Simulation summary

Formula, Symmetry, Case, Method, HSE06 average phonon linewidth-to-frequency ratio at 300 K [%], "Coherence fraction κC/κL at 300 K (HSE06, BTE) [%]"
orthorhombic NiGeO₃, "Pnma, No. 62", temperature: 300, Boltzmann equation in the hybrid HSE06, 1.2, 1.72